Calculations on Zr3Ge2As (I-4m2) with DFT (r2SCAN) yield a net magnetic moment μ of 0.00 μ_B/atom. Calculations on Li11AgZr4Nb4Te8O48 (P1) with r2SCANh yield a net magnetic moment μ of 0.00 μ_B/atom. Calculations on Rb3Ag11Cd10 (P-6) with r2SCAN+rVV10 yield a net magnetic moment μ of 0.00 μ_B/atom. Calculations on orthorhombic calcium hafnium oxide (Pnma) with r2SCAN+rVV10 yield a net magnetic moment μ of 0.00 μ_B/atom. Calculations on CsMn6Ni4As2 (I4/mmm) with DFT (r2SCAN) (remark: the magnetic order is undecided) yield a net magnetic moment μ of 1.97 μ_B/atom. With DFT (r2SCAN), we obtain for CoAl3O6 (R3) a net magnetic moment μ of 0.00 μ_B/atom. With DFT (r2SCAN), we obtain for NbW2B (Cmcm) a net magnetic moment μ of 0.00 μ_B/atom. With DFT (r2SCAN), we obtain for W2ReGa (P4/nmm) a net magnetic moment μ of 0.00 μ_B/atom. With DFT (r2SCAN), we obtain for AgCu2TaTe2Se2 (Cmm2) a net magnetic moment μ of 0.00 μ_B/atom. Calculations on Cs3Ce(PO4)2 (P-3m1) with r2SCAN+U (remark: the magnetic order is undecided) yield a net magnetic moment μ of 0.07 μ_B/atom. With DFT (PBEsol), we obtain for PaNb27V26C54 (P-3m1) a net magnetic moment μ of 0.00 μ_B/atom. Calculations on NiCu3Al4 (Im-3m) with DFT (r2SCAN) yield a net magnetic moment μ of 0.00 μ_B/atom. With DFT (r2SCAN), we obtain for La2MgGe2 (P4/mbm) a net magnetic moment μ of 0.00 μ_B/atom. Calculations on Ti2GaAl4Si (Cmmm) with DFT (PBEsol) yield a net magnetic moment μ of 0.00 μ_B/atom. With DFT (r2SCAN), we obtain for Ba5PtAuAl18 (P4/nmm) a net magnetic moment μ of 0.00 μ_B/atom. With r2SCAN+rVV10, we obtain for Li3TeF (Pm-3m) a net magnetic moment μ of 0.00 μ_B/atom.